ZrCrAs2 in P-3m1 | r2SCAN meta-GGA | highest magnetic moment on any atom: 3.00 μB | μ_0M_s: 0.00 T | Fermi-level spin polarization magnitude: 0.00 % | FM stabilisation energy against the most favourable competing order: -18 meV per magnetic atom
monoclinic Ni3Se4 | r2SCAN meta-GGA | √⟨v_F²⟩: 4.18 10⁵ m/s | ħω_p,a: 3.48 eV | plasma frequency for light polarized along b: 3.18 eV | plasma energy along the c direction: 3.23 eV
SbAsTe3 in C2/m | r²SCAN+rVV10 | theoretical density: 6.12 g/cm³ | decomposition energy (negative if stable): 16 meV atom⁻¹ | E_coh: 2.73 eV per atom
BaAg2GeTe4 in I222 | HSEsol | mean atomic volume: 31.5 Å³/atom
ZrCuSn in Pnma | the Boltzmann equation for a metal (r²SCAN, scaled by Ziman's formula, with PBEsol's spin-orbit correction) | phonon-limited resistivity at 77 K from the Ziman formula (r2SCAN, including any spin-orbit correction): 5.61 μΩ-cm
KDyCdTe3 in Cmcm, (010) surface | r²SCAN+rVV10 | specific surface energy: 0.27 J m⁻²
MoCoB2 in Pnma | DFT (PBEsol) | logarithmically averaged phonon energy ħω_log: 25.9 meV | clean-limit London penetration depth: 79 nm | clean-limit coherence length: 52 nm | relative spread of the superconducting gap Δk across the Fermi surface: 31 % | λ × mean-squared phonon energy: 758 meV²
zinc-blende AlSb | Boltzmann equation in r²SCAN | relative coherence contribution to the lattice thermal conductivity at 300 K (BTE, r2SCAN): 0.41 % | κL anisotropy (max/min) at 300 K from the r²SCAN phonon BTE: 1.00 | minimum over directions of the lattice thermal conductivity κl at 300 K from r2SCAN Boltzmann transport: 60.94 W/(m·K) | mean phonon Γ/ω at 300 K (r2SCAN BTE): 0.17 % | average lattice thermal conductivity at 300 K from the Boltzmann transport equation with r2SCAN: 60.94 W/(m·K) | mean phonon thermal conductivity κph at 300 K and 20 nm grain size calculated with the r2SCAN functional: 6.21 W/(m·K); vs expt.: thermal conductivity 0.57 W/(cm K), or 57 W/(m K) (300 K, lattice part)